monoclinic Ca4Al2Si2O11 (space group C2/c) | HSE | computed energy band gap 6.18 eV